DFT results

Task: estimate the HSE result for CaLa13Zr2 (Amm2, No. 38) (middle impurity pair) (remark: doubtful: it includes the strain energy of another functional's geometry).
Answer: pair interaction energy E_int (negative values indicate attraction) -0.118 eV

Q: What does SevenNet-l3i5 (machine-learned potential) give for Al25Te2P27 (Imm2, No. 44) (middle impurity pair) (remark: doubtful)?
A: The pair interaction energy E_int (negative values indicate attraction) is -0.051 eV.

Q: What does r2SCAN+D3(BJ)-ATM give for Ta6VMo5C2N6 (Cm, No. 8) (closely spaced impurity pair) (remark: doubtful: the reference from which the result counts may be unsound)?
A: The pair interaction energy E_int (negative values indicate attraction) is -0.743 eV.

Q: What does HSE give for Rh9BiP5 (P1, No. 1) (middle impurity pair) (remark: doubtful: it includes the strain energy of another functional's geometry)?
A: The pair interaction energy E_int (negative values indicate attraction) is 0.577 eV.

Task: estimate the HSE result for SnPt7Al4 (Cm, No. 8) (far configuration) (remark: doubtful: it includes the strain energy of another functional's geometry).
Answer: pair interaction energy E_int (negative values indicate attraction) 1.290 eV

Q: What does GFN1-xTB (tight binding) give for Pb6SnPTe6 (P1, No. 1) (far configuration) (remark: doubtful)?
A: The pair interaction energy E_int (negative values indicate attraction) is 0.813 eV.

Q: What does HISS give for Na3Sr3La3O2F16 (P1) (close pair) (remark: doubtful: it includes the strain energy of another functional's geometry)?
A: The pair interaction energy E_int (negative values indicate attraction) is -1.416 eV.

Q: What does r2SCAN+D3(BJ) give for Ta2PTe7I2 (P1, No. 1) (far configuration)?
A: The pair interaction energy E_int (negative values indicate attraction) is -0.486 eV.

Task: estimate the r2SCAN+SOC result for Ni5SbGe2S8 (P-42m, No. 111) (middle impurity pair) (remark: doubtful: it includes the strain energy of another functional's geometry).
Answer: pair interaction energy E_int (negative values indicate attraction) -0.125 eV

Q: What does HSE give for Zn25Cd2 (C2/m, No. 12) (closely spaced impurity pair) (remark: doubtful: it includes the strain energy of another functional's geometry)?
A: The pair interaction energy E_int (negative values indicate attraction) is 0.031 eV.

Q: What does OFR2 give for Ga5SnP2As2Sb2 (Cm) (middle pair) (remark: doubtful: it includes the strain energy of another functional's geometry)?
A: The pair interaction energy E_int (negative values indicate attraction) is -0.073 eV.

Task: estimate the r²SCAN result for Pd13Pt2Au18 (C2, No. 5) (far configuration) (remark: doubtful: it includes the strain energy of another functional's geometry).
Answer: pair interaction energy E_int (negative values indicate attraction) 0.043 eV

Q: What does r2SCAN+SOC give for Ta11TiAl3C9 (Cm, No. 8) (middle impurity pair) (remark: doubtful: it includes the strain energy of another functional's geometry)?
A: The pair interaction energy E_int (negative values indicate attraction) is 0.306 eV.

Q: What does PET-OMat-S (machine-learned potential) give for Rb13Ba2Au5Br10 (P1, No. 1) (closely spaced impurity pair)?
A: The pair interaction energy E_int (negative values indicate attraction) is 0.739 eV.

Task: estimate the HSEsol result for Mn3Ir2Pt10Ga (Pmm2) (far pair) (remark: doubtful: it includes the strain energy of another functional's geometry).
Answer: pair interaction energy E_int (negative values indicate attraction) 0.147 eV

Task: estimate the PET-OMat-S (machine-learned potential) result for Rb3K3Pd3SiC5 (P31m, No. 157) (middle impurity pair).
Answer: pair interaction energy E_int (negative values indicate attraction) 0.933 eV